Calculated properties

We ran rev-vdW-DF2 on W in place of one Si atom 5.1 Å below the Si-terminated PtSi(011) surface (axes b < a < c) (remark: this method missed its lab check on pure metals) and found that its energy to replace one silicon atom with tungsten using the elemental solids as reservoirs is 3.57 eV.